Q: What does r2SCAN give for a Ga atom (bonded to 5 O; 3.78 Å from the defect) at an O vacancy (charge 0; the missing O was bonded to 2 Ga and 1 Zn; nearest metals Ga at 1.6 Å, Ga at 1.7 Å, Zn at 2.6 Å, Ga at 3.0 Å and Ga at 3.3 Å) in amorphous Ga-Zn mixed oxide with a molar Ga-to-Zn ratio of 5:1 (remark: such values missed their lab check; a learned potential made the glass)?
A: The ⁷¹Ga QCC (C_Q) is 19.0 MHz and the quadrupole asymmetry parameter η is 0.82.

Task: estimate the r2SCAN result for an extra Y atom in amorphous Ta50C25N25 (relaxed from the largest voids, mean over sites) (remark: this method missed its lab check; a learned potential made the glass; single hops understate the barrier to diffusion).
Answer: E_m of the easiest single hop 2.60 eV and solution energy at the transition state of the lowest-barrier hop (bulk Y reference) 2.53 eV

Task: estimate the r²SCAN-D4//ωB97X-D3(BJ) result for the gas-phase addition CrO2Cl2 + HI → CrO(OH)Cl2I (remark: not checked against measurements; hybrids probably favor this open-shell state too much).
Answer: ΔH_r(T = 298 K) -2.5 kJ/mol

Task: estimate the result of a mean-field microkinetic model on RPBE//rev-vdW-DF2 (worse than guessing on published processes) for thermal ALD of Ni2Al3 on Al-terminated Ni2Al3(10-11) from NiCp2, then Al(CH3CH(CH2)CH3)3 (doses: 10 Pa for 2 s then 100 Pa for 10 s, with 5 s purges) (remark: this model missed its lab check; the model has no sink for the precursor's carbon, so any that stays limits growth; no growth of Ni2Al3; that may be false, as this functional puts deposition too far uphill).
Answer: net Al gain per ALD cycle at a substrate temperature of 100 °C 0.00 atoms/nm², net Ni gain per ALD cycle at a substrate temperature of 100 °C 0.00 atoms/nm², net Al gain per ALD cycle at a substrate temperature of 200 °C 0.00 atoms/nm², net Ni gain per ALD cycle at a substrate temperature of 200 °C 0.00 atoms/nm², net Al gain per ALD cycle at a substrate temperature of 300 °C 0.00 atoms/nm² and net Ni gain per ALD cycle at a substrate temperature of 300 °C 0.00 atoms/nm²

Q: What does HSE06 ΔSCF on r²SCAN+rVV10 geometries give for a C atom (bonded to 3 H and C; one of 2 alike) of intact adsorbed acetone on bare monoclinic ZrO2(-111) (coverage 0.75 per nm²) (remark: not checked against measurements; a bond of the surface opens)?
A: The ΔE_B(C 1s) versus C bonded to 3 H and C in acetone vapour is -1.72 eV.

Task: estimate the r2SCAN result for Hf on Si's site next to Mg on Si's site in β-Si3N4 (P63/m) (in its lowest form at each charge) (remark: not checked against measurements).
Answer: relaxation volume for q = -1, E_F at the VBM 19.8 Å³ and relaxation volume at charge -1, Fermi level at the bottom of the conduction band 17.5 Å³

Task: estimate the ωB97M-V/C-PCM//B3LYP-D4 result for the aqueous reaction H7FO6Si5 (SMILES F[Si]12O[SiH2]O[SiH](O[SiH2]O1)O[SiH2]O2) + H3PO4 → H10FO10PSi5 (SMILES O=P(O)(O)O[Si]1(F)O[SiH2]O[SiH](O[SiH2]O)O[SiH2]O1) (undissociated molecules at 1 mol/L in pure water, no explicit solvent) (remark: checked against only a few measurements).
Answer: Δ_rG(25 °C) 20.0 kJ/mol

Task: estimate the LAK on r²SCAN geometries result for an O atom (bonded to 1 Ga and 2 Zn; 2.84 Å from the defect) at an O vacancy holding two H (charge 0; as two H on metals; the missing O was bonded to 1 Ga and 2 Zn; nearest metals Ga at 1.9 Å, Zn at 1.9 Å, Zn at 2.1 Å, Zn at 3.1 Å and Ga at 3.3 Å) in a-In–Ga–Zn–O with cation ratio In:Ga:Zn = 1:1:2 (remark: such values missed their lab check; a learned potential made the glass).
Answer: ¹⁷O quadrupole coupling constant (C_Q) -2.47 MHz

Task: estimate the r2SCAN result for the Al_Si–H complex near the interface between SiO2 and the polar faces of 4H-SiC (0.6 Å into the 4H-SiC from interface 1, the Si face, (0001), of 4H-SiC against SiO2) (remark: one site in one model; its depth differs with its charge; not checked against measurements).
Answer: hydrogen binding energy (> 0 if bound) relative to the interstitial 7.0 Å within 4H-SiC, E_F at the VBM of 4H-SiC 2.26 eV, binding energy (positive if bound) relative to interstitial H 7.0 Å into the 4H-SiC, Fermi level at mid-gap of 4H-SiC 2.38 eV and binding energy (bound if positive) versus interstitial H at a depth of 7.0 Å in 4H-SiC, Fermi energy at the CBM of 4H-SiC -0.04 eV

Q: What does LAK on r²SCAN geometries give for a Zn atom (neighbours O at 1.89, 1.96, 1.98 and 2.05 Å; nearest metal Ga at 2.98 Å; 2.34 Å from the defect) at interstitial H (charge +1; as a hydroxyl; nearest metals Zn at 2.3 Å, Ga at 2.4 Å, Zn at 2.5 Å, Ga at 2.7 Å and Ga at 3.2 Å) in amorphous Ga-Zn oxide (Ga:Zn = 2:1) (remark: such values missed their lab check; a learned potential made the glass; includes a lasting rearrangement of the glass; the sign means little, as η is near 1)?
A: The ⁶⁷Zn quadrupole coupling C_Q (eQV_zz/h) is 23.9 MHz and the quadrupole asymmetry parameter η is 0.96.

Task: estimate the r2SCAN result for H diffusion along the Al(111)/Ti-terminated TiN(111) coincidence interface (matched at 13:12 surface cells, rotated by 16.1°, TiN strained by -1.7% and -1.7%) (remark: this method missed its lab check; an idealized interface).
Answer: interstitial H migration energy along [-101] 0.47 eV and interstitial H migration energy along [1-21] 0.47 eV

Task: estimate the r²SCAN + Landauer transport result for W solute at the Σ17(410)[001] STGB in fcc Cu (substituting for Cu, 3.79 solute atoms per nm²) (remark: this method missed its lab check on pure metals' clean boundaries; may not be converged).
Answer: added area-specific resistance vs. the undoped boundary 0.644 fΩ m², areal resistance 0.773 fΩ m², R̄ 46.7 % and G/A (Landauer) 0.6050 ×10¹⁵ S/m²